a near-interface Ge dangling-bond defect backed by one Ge and two Si at SiO$_2$ on relaxed Si$_{0.5}$Ge$_{0.5}$(001) (0.5 Å into the Si0.5Ge0.5 from interface 2, total charge 0, reaction: Ge-H + HF → Ge-F + H2) was studied in r²SCAN+rVV10 (remark: one path at one site in one model; not checked against measurements), where its E$_{rel}$ of the initial state (ref. charge-neutral passivated site alone and free HF) equals -0.18 eV, its energy of the transition state with respect to a lone neutral passivated site and a free HF molecule equals 1.27 eV and its total-energy change from separated reactants to separated products equals -0.36 eV.